First-principles data

PBEsol run on Hf3ZrTi2N6 (P-1), Ru substituting for Ti, 1 in 4 finished: substitution energy E_sub = 4.84 eV
PET-MAD-S 1.6 (machine-learned potential) run on InGaAsSb (R3m), Sn on the In site (Sn_In), 1 out of 7 finished: substitution energy E_sub = 0.38 eV
PBEsol run on HfZr2GeO8 (Pm), Nb substituting for Zr (site 1 of 2), 1 in 4 finished: substitution energy E_sub = 3.14 eV
r2SCAN run on zirconium disilicide (ZrSi2) (Fddd), Ge on the Si site (Ge_Si), 1 out of 24 finished: substitution energy E_sub = 0.05 eV